Computed values

Calculations on HfTe2 in P63mc with MACE-MPA-0 (machine-learned potential) yield a formation energy of -0.86 eV atom⁻¹. Calculations on TlKS in Pnma with DFT-LDA (remark: doubtful: it includes the strain energy of another functional's geometry) yield a formation energy of -0.88 eV atom⁻¹. Calculations on Pt2Ag5Au5 in Pmma (superlattice with 2/2 periodicity) with DFT (r2SCAN) yield a formation energy of -0.03 eV atom⁻¹. With optPBE-vdW, we obtain for BaAuAs in P63/mmc a formation energy of -1.00 eV atom⁻¹. Calculations on Ta3Ti3WIr5 in Cmm2 (1 + 1 superlattice) with SevenNet-0 (machine-learned potential) (remark: doubtful: it relaxed to a cell whose proportions differ from the given one's by over 8%) yield a formation energy of -0.64 eV atom⁻¹. Calculations on CoPdPt6Si2Ge2 in P1 (superlattice with 2/2 periodicity) with PET-OMat-S (machine-learned potential) yield a formation energy of -0.46 eV atom⁻¹. With PET-MAD-S 1.6+D3(BJ) (machine-learned potential), we obtain for KRbCu2C4 in P4/mmm (superlattice with 2/2 periodicity) a formation energy of 0.24 eV atom⁻¹. With DFT-LDA, we obtain for Pt4CuAl3 in Pmmm (remark: doubtful: it includes the strain energy of another functional's geometry) a formation energy of -0.87 eV atom⁻¹. With PET-OMat-S (machine-learned potential), we obtain for MnPtNi6 in P4/mmm (superlattice with 1/1 periodicity) a formation energy of -0.09 eV atom⁻¹. Calculations on TaRuGe in Pnma with PET-OMAD-S (machine-learned potential) yield a formation energy of -0.43 eV atom⁻¹. With PET-OMAD-S (machine-learned potential), we obtain for Cu6TiIn in Pmm2 (superlattice with 1/1 periodicity) a formation energy of -0.02 eV atom⁻¹. With DFT (PBEsol), we obtain for Zr2Pd4ZnGa in P-3m1 (superlattice with 1/1 periodicity) a formation energy of -0.71 eV atom⁻¹. With DFT (r2SCAN), we obtain for Co3Ni3Cu2 in Pmm2 (1 + 1 superlattice) (remark: doubtful: it includes the strain energy of another functional's geometry) a formation energy of 0.08 eV atom⁻¹. With hybrid DFT (HSE06), we obtain for Zr6CN2 in P-31m a formation energy of -1.11 eV atom⁻¹. Calculations on NbAs in I41md with WC (remark: doubtful: it includes the strain energy of another functional's geometry) yield a formation energy of -0.72 eV atom⁻¹. Calculations on Ta2AsP in Pmm2 (2 + 2 superlattice) with DFT (PBEsol) yield a formation energy of -0.79 eV atom⁻¹. With DFT (PBEsol), we obtain for In8BiSb in P-3m1 (superlattice with 2/2 periodicity) a formation energy of 0.03 eV atom⁻¹. Calculations on ordered Hf0.5Ti0.5Cl3 in P-31m with rev-vdW-DF2 yield a formation energy of -1.87 eV atom⁻¹. With hybrid DFT (HSE06), we obtain for VMoB3 in Amm2 (1 + 1 superlattice) a formation energy of -0.67 eV atom⁻¹. With RPA@r2SCAN, we obtain for HfGa2 in P6/mmm a formation energy of -0.32 eV atom⁻¹. Calculations on Ta2NiRh in P2/m (superlattice with 2/2 periodicity) with hybrid DFT (HSE06) yield a formation energy of -0.34 eV atom⁻¹. With DFT (r2SCAN), we obtain for InGaV2O8 in P2 (superlattice with 1/1 periodicity) a formation energy of -2.28 eV atom⁻¹. With hybrid DFT (HSE06), we obtain for gamma-MoC in P-6m2 (remark: doubtful: it includes the strain energy of another functional's geometry) a formation energy of -0.18 eV atom⁻¹. Experiment gives it a formation enthalpy of -8.4 kJ/mol (simple hexagonal, 298 K). Calculations on LiBaCaCuO4 in Pmm2 (2 + 2 superlattice) with SevenNet-l3i5 (machine-learned potential) yield a formation energy of -1.87 eV atom⁻¹. Calculations on HfZrSe2Te2 in P3m1 (superlattice with 1/1 periodicity) with LAK (remark: doubtful: it includes the strain energy of another functional's geometry) yield a formation energy of -1.17 eV atom⁻¹. Calculations on Y2SeSF2 in P2/c (superlattice with 2/2 periodicity) with DFT (r2SCAN) yield a formation energy of -3.23 eV atom⁻¹. With DFT (r2SCAN), we obtain for Mg2Ag2AsP in P4mm (superlattice with 3/3 periodicity) a formation energy of -0.34 eV atom⁻¹. With hybrid DFT (HSE06), we obtain for MoPt3 in Pm-3m (remark: doubtful: it includes the strain energy of another functional's geometry) a formation energy of -0.22 eV atom⁻¹. Calculations on Hg2ZnCdS4 in Pm (2 + 2 superlattice) with AM05 (remark: doubtful: it includes the strain energy of another functional's geometry) yield a formation energy of -0.42 eV atom⁻¹. Calculations on ordered PbSe0.5S0.5 in R-3m (superlattice with 2/2 periodicity) with DFT (r2SCAN) yield a formation energy of -0.68 eV atom⁻¹. With DFT-LDA, we obtain for Hf2CoNi in Amm2 (remark: doubtful: it includes the strain energy of another functional's geometry) a formation energy of -0.50 eV atom⁻¹. With optPBE-vdW, we obtain for AgGaSe2 in P-4m2 a formation energy of -0.41 eV atom⁻¹. In experiments on AgGaSe2 (I-42d), the formation enthalpy is -239.4 kJ/mol, or -0.6203 eV/atom (298 K, EMF).